First-principles data

HfZr2NbN4 (R-3m) was studied in SG4, where its D(E) averaged from about 0.4 eV below to about 0.4 eV above E_F equals 0.341 states/eV per atom.
A neutral O interstitial in Sc4H11F (Cm) (32-atom cell) was studied in PBEsol, where its D(E) averaged from about 0.4 eV below to about 0.4 eV above E_F equals 0.043 states/eV per atom.
Ti₅Ga₂N₃ (R3̄m, no. 166) was studied in PBEsol, where its D(E) averaged from about 0.4 eV below to about 0.4 eV above E_F equals 0.459 states/eV per atom.
Within r2SCAN+SOC, Pt substituting for W in WB (C2/c) (1 in 14) is found to have a D(E) averaged from about 0.4 eV below to about 0.4 eV above E_F of 0.354 states/eV per atom.
Within MS1, a lutetium-for-vanadium substitution (12-fold site) in V₅Se₄ (I4/m, no. 87) (1 in 15) is found to have a D(E) averaged from about 0.4 eV below to about 0.4 eV above E_F of 0.667 states/eV per atom.
Cu₆Pd₂Sn₃ (C2/m, no. 12) was studied in r2SCAN, where its D(E) averaged from about 0.4 eV below to about 0.4 eV above E_F equals 0.282 states/eV per atom and its Pd₈Sn₃–Cu₈Sn₃ mixing energy (C2/m endmembers as reference) equals -36.89 meV atom⁻¹.
Within PBEsol, SrMg₉Y₂ (C2/m, no. 12) is found to have a D(E) averaged from about 0.4 eV below to about 0.4 eV above E_F of 0.840 states/eV per atom.
AlB2-type vanadium diboride (P6/mmm, no. 191) was studied in PBEsol, where its D(E) averaged from about 0.4 eV below to about 0.4 eV above E_F equals 0.388 states/eV per atom.
Within PBEsol, a neutral copper monovacancy (site 2 of 2) in CaMg₆Cu₆ (C2/m, no. 12) (26-atom cell) is found to have a D(E) averaged from about 0.4 eV below to about 0.4 eV above E_F of 0.433 states/eV per atom.
Within HSEsol, Ba₂AgZn₄Ge₃ (P4̄m2, no. 115) is found to have a D(E) averaged from about 0.4 eV below to about 0.4 eV above E_F of 0.278 states/eV per atom.
Within HSE06, a tellurium-for-selenium substitution (site 1 of 3) in TaW₃S₂Se₆ (Pmm2, no. 25) (1 in 12) is found to have a D(E) averaged from about 0.4 eV below to about 0.4 eV above E_F of 0.262 states/eV per atom.
Within SCAN, Ag substituting for Ta in TaSi2 (P3212) (1 in 9) is found to have a D(E) averaged from about 0.4 eV below to about 0.4 eV above E_F of 0.293 states/eV per atom.
A scandium-for-titanium substitution (site 2 of 2) in Ti₄SnC₂P (P6̄m2, no. 187) (1 in 16) was studied in r2SCAN, where its D(E) averaged from about 0.4 eV below to about 0.4 eV above E_F equals 0.379 states/eV per atom.
Ti₄AgZn (P4/mmm, no. 123) was studied in optB88-vdW, where its D(E) averaged from about 0.4 eV below to about 0.4 eV above E_F equals 0.881 states/eV per atom.
Sr₃Ga₂As₄ (C2/m, no. 12) was studied in PBEsol, where its D(E) averaged from about 0.4 eV below to about 0.4 eV above E_F equals 0.125 states/eV per atom.
Within optB88-vdW, Cd substituting for W in delta-WN (P-6m2) (1 in 18) is found to have a D(E) averaged from about 0.4 eV below to about 0.4 eV above E_F of 0.396 states/eV per atom.
Within LDA, TiRh₄Al₃ (P4/mmm, no. 123) is found to have a D(E) averaged from about 0.4 eV below to about 0.4 eV above E_F of 0.576 states/eV per atom.
Within v2-sregTM, Zr substituting for V (site 3 of 5) in V9Mo2 (C2/m) (11.1% Zr) is found to have a D(E) averaged from about 0.4 eV below to about 0.4 eV above E_F of 1.334 states/eV per atom.
Within r2SCAN, a hafnium-for-zirconium substitution in ZrIr₂Ni (P4/mmm, no. 123) (25% Hf) is found to have a D(E) averaged from about 0.4 eV below to about 0.4 eV above E_F of 0.728 states/eV per atom.
Pt₃SSe₂Te₃ (Cm, no. 8) was studied in r2SCAN+rVV10, where its D(E) averaged from about 0.4 eV below to about 0.4 eV above E_F equals 0.279 states/eV per atom.
Within MS0, Cr₁₅Sb (I4₁/amd, no. 141) (far pair) is found to have a D(E) averaged from about 0.4 eV below to about 0.4 eV above E_F of 0.776 states/eV per atom.
The neutral selenium self-interstitial in WVS₃Se (P3m1, no. 156) (36-atom cell) was studied in vdW-DF-cx, where its D(E) averaged from about 0.4 eV below to about 0.4 eV above E_F equals 0.383 states/eV per atom, its spin polarization P close to the Fermi level equals -9.09 %, its net spin magnetisation per cell equals 3.603 μ_B and its largest local spin magnetic moment μ_spin equals 0.524 μ_B.
Ba substituting for Sr (14-fold site) in Sr10Si10O (C2/m) (1 in 20) was studied in rMS-RPBEl, where its D(E) averaged from about 0.4 eV below to about 0.4 eV above E_F equals 0.282 states/eV per atom.
Pt substituting for Ru in RuAl5 (I4/mcm) (1 in 8) was studied in HSE06, where its D(E) averaged from about 0.4 eV below to about 0.4 eV above E_F equals 0.335 states/eV per atom.
Within PBEsol, Ta₅WSn₂ (P4̄m2, no. 115) is found to have a D(E) averaged from about 0.4 eV below to about 0.4 eV above E_F of 0.873 states/eV per atom and a W₃Sn–Ta₃Sn mixing energy (Pm3̄n endmembers as reference) of -38.70 meV atom⁻¹.
Within HSE06, neutral gallium on the iridium site (site 1 of 3) in La₂Ir₄CuGa₃ (P4̄m2, no. 115) (30-atom cell) is found to have a D(E) averaged from about 0.4 eV below to about 0.4 eV above E_F of 0.352 states/eV per atom.
Within HSE06, Pd3In (Pm-3m) is found to have a D(E) averaged from about 0.4 eV below to about 0.4 eV above E_F of 0.516 states/eV per atom.
Within HSE06, Mg₂RhGa (P6₃/mmc, no. 194) is found to have a D(E) averaged from about 0.4 eV below to about 0.4 eV above E_F of 0.455 states/eV per atom.
A neutral arsenic monovacancy in La₂AsSe (P4/mmm, no. 123) (32-atom cell) was studied in PBEsol (remark: doubtful: the average over energy may be far from the value at the Fermi level itself, and can even change the other way), where its D(E) averaged from about 0.4 eV below to about 0.4 eV above E_F equals 0.516 states/eV per atom.
Sr₃Ni₄Sb₄ (I4̄2m, no. 121) was studied in LDA, where its D(E) averaged from about 0.4 eV below to about 0.4 eV above E_F equals 0.667 states/eV per atom.
Ti4TaN4 (I4/m) was studied in r2SCAN, where its D(E) averaged from about 0.4 eV below to about 0.4 eV above E_F equals 0.398 states/eV per atom.
NbV₅IrAu (Pmm2, no. 25) was studied in SOGGA, where its D(E) averaged from about 0.4 eV below to about 0.4 eV above E_F equals 1.070 states/eV per atom and its V₆IrAu–Nb₆IrAu mixing energy (Pm3̄ endmembers as reference) equals 32.09 meV atom⁻¹.